{"formula": "reaction Ru(hfac)2(CO)2* + O* → Ru(hfac)(CO)2* + CF3C(O)2CHC(CF3)O* on Ru(0001)", "case": "hfac: hexafluoroacetylacetonate", "xc": "harmonic transition-state theory on optB88-vdW//rev-vdW-DF2", "remark": "the same calculation in rev-vdW-DF2 missed its lab check on barriers; only an estimate, as no saddle converged", "log10 of the forward rate constant in s⁻¹ at 200 °C, per site at unit coverages": -5.4, "log10 of the forward rate constant in s⁻¹ at 300 °C, per site at unit coverages": -1.7, "log10 of the forward rate constant in s⁻¹ at 400 °C, per site at unit coverages": 1.0, "log10 of the reverse rate constant in s⁻¹ at 300 °C, per site at unit coverages": -4.7}
{"formula": "surface reaction SiFI* → SiI* + F* on the Si-terminated MnP-type RhSi(011) surface (axes b < a < c)", "xc": "harmonic transition-state theory on r2SCAN+rVV10//rev-vdW-DF2", "remark": "the same calculation in rev-vdW-DF2 missed its lab check on barriers", "log10 k_f(200 °C) in s⁻¹": 6.2, "log10 k_f(300 °C) in s⁻¹": 7.3, "log10 k_f(400 °C) in s⁻¹": 8.1, "log10 of the reverse rate constant in s⁻¹ at 300 °C, per site at unit coverages": 8.1}
{"formula": "surface reaction H₂O(ads) + Br(ads) → HBr(ads) + OH(ads) on Mo(111)", "xc": "harmonic transition-state theory on RPBE//rev-vdW-DF2", "remark": "the saddle is mainly another motion than the bond's breaking", "log10 of the forward rate constant in s⁻¹ at 200 °C, per site at unit coverages": -3.3, "log10 of the forward rate constant in s⁻¹ at 300 °C, per site at unit coverages": -0.7, "log10 of the forward rate constant in s⁻¹ at 400 °C, per site at unit coverages": 1.2, "log10 of the reverse rate constant in s⁻¹ at 300 °C, per site at unit coverages": 11.3}
{"formula": "reaction Ni(iPr-amd)* + H* → Ni* + HiPr-amd* on Ni/Si-terminated NiSi(111)", "case": "HiPr-amd: N,N'-diisopropylacetamidine, iPr-amd: N,N'-diisopropylacetamidinate", "xc": "harmonic transition-state theory on optB88-vdW//rev-vdW-DF2", "remark": "the same calculation in rev-vdW-DF2 missed its lab check on barriers; no saddle was found on the path", "log10 of the forward rate constant in s⁻¹ at 200 °C, per site at unit coverages": -7.5, "log10 of the forward rate constant in s⁻¹ at 300 °C, per site at unit coverages": -3.6, "log10 of the forward rate constant in s⁻¹ at 400 °C, per site at unit coverages": -0.9, "log10 of the reverse rate constant in s⁻¹ at 300 °C, per site at unit coverages": 1.8}
{"formula": "surface reaction CH₂CHCHCH₂O(ads) + O(ads) → CH₂CHCHCHO(ads) + OH(ads) on Rh(211)", "xc": "harmonic transition-state theory on optB88-vdW//rev-vdW-DF2", "remark": "the same calculation in rev-vdW-DF2 missed its lab check on barriers", "log10 of the forward rate constant in s⁻¹ at 200 °C, per site at unit coverages": 0.6, "log10 of the forward rate constant in s⁻¹ at 300 °C, per site at unit coverages": 2.7, "log10 of the forward rate constant in s⁻¹ at 400 °C, per site at unit coverages": 4.2, "log10 of the reverse rate constant in s⁻¹ at 300 °C, per site at unit coverages": -5.5}
{"formula": "the reaction Ir(MeCp)(chd)* + O* → Ir(MeCp)* + cyclo[CH(O)CHCH2CH2CHCH]* on Ir(211)", "case": "chd: 1,3-cyclohexadiene", "xc": "harmonic transition-state theory on RPBE//rev-vdW-DF2", "remark": "a much lower path may exist; only an estimate, as no saddle converged", "log10 of the forward rate constant in s⁻¹ at 200 °C, per site at unit coverages": -17.3, "log10 of the forward rate constant in s⁻¹ at 300 °C, per site at unit coverages": -11.9, "log10 of the forward rate constant in s⁻¹ at 400 °C, per site at unit coverages": -8.2, "log10 of the reverse rate constant in s⁻¹ at 300 °C, per site at unit coverages": -14.3}
{"formula": "SiBr₂Cl₂(ads) → SiBr₂Cl(ads) + Cl(ads) on Si-terminated tetragonal WSi₂(112)", "xc": "harmonic transition-state theory on optB88-vdW//rev-vdW-DF2", "remark": "the same calculation in rev-vdW-DF2 missed its lab check on barriers; a lower path, on which other bonds change too, may exist", "log10 k_f(200 °C) in s⁻¹": 6.7, "log10 k_f(300 °C) in s⁻¹": 7.9, "log10 k_f(400 °C) in s⁻¹": 8.8, "log10 of the reverse rate constant in s⁻¹ at 300 °C, per site at unit coverages": -6.1, "common logarithm of the reaction probability per molecule striking the surface from the gas at 300 °C": -4.2}
{"formula": "reaction SiHN(C(CH3)(NCH3))(CH3)* → SiN(C(CH3)(NCH3))(CH3)* + H* on Sc/Si-terminated ScSi(010) (axes c < a < b)", "xc": "harmonic transition-state theory on optB88-vdW//rev-vdW-DF2", "remark": "the same calculation in rev-vdW-DF2 missed its lab check on barriers; the program warned about an electronic state", "log10 k_f(200 °C) in s⁻¹": 9.4, "log10 k_f(300 °C) in s⁻¹": 10.1, "log10 k_f(400 °C) in s⁻¹": 10.6, "log10 of the reverse rate constant in s⁻¹ at 300 °C, per site at unit coverages": 7.8}
{"formula": "reaction Nb(Cp)* → Nb(cyclo[CCHCHCHCH])* + H* on Si-terminated NbSi2(10-12)", "xc": "harmonic transition-state theory on rev-vdW-DF2", "remark": "this method missed its lab check on barriers; the barrier may be too low, as DFT didn't follow the whole path", "log10 k_f(200 °C) in s⁻¹": -2.4, "log10 k_f(300 °C) in s⁻¹": 0.1, "log10 k_f(400 °C) in s⁻¹": 2.0, "log10 of the reverse rate constant in s⁻¹ at 300 °C, per site at unit coverages": 1.5}
{"formula": "Al(Me-amd)(C₂H₅)(a) → Al(C₂H₅)(a) + Me-amd(a) over RhAl(110) with Al/Rh termination", "case": "Me-amd: N,N'-dimethylacetamidinate", "xc": "harmonic transition-state theory on optB88-vdW//rev-vdW-DF2", "remark": "the same calculation in rev-vdW-DF2 missed its lab check on barriers", "log10 k_f(200 °C) in s⁻¹": 7.9, "log10 k_f(300 °C) in s⁻¹": 8.6, "log10 k_f(400 °C) in s⁻¹": 9.2, "log10 of the reverse rate constant in s⁻¹ at 300 °C, per site at unit coverages": 11.1}
{"formula": "the reaction MoHCp2* → MoH(Cp)* + (Cp)* on Si-terminated hexagonal MoSi2(10-11)", "xc": "harmonic transition-state theory on r2SCAN+rVV10//rev-vdW-DF2", "remark": "the same calculation in rev-vdW-DF2 missed its lab check on barriers; the surface itself rearranges; a stray imaginary mode, so a lower structure may lie near; no saddle was found on the path", "log10 k_f(200 °C) in s⁻¹": 12.3, "log10 k_f(300 °C) in s⁻¹": 12.7, "log10 k_f(400 °C) in s⁻¹": 13.1}
{"formula": "dissociation of adsorbed SiI₂ into adsorbed SiI and adsorbed I on the Ru/Si-terminated (110) surface of CsCl-type RuSi", "xc": "harmonic transition-state theory on rev-vdW-DF2", "remark": "this method missed its lab check on barriers", "log10 k_f(200 °C) in s⁻¹": 11.2, "log10 k_f(300 °C) in s⁻¹": 11.4, "log10 k_f(400 °C) in s⁻¹": 11.4, "log10 of the reverse rate constant in s⁻¹ at 300 °C, per site at unit coverages": 8.3, "common logarithm of the reaction probability per molecule striking the surface from the gas at 300 °C": 0.0}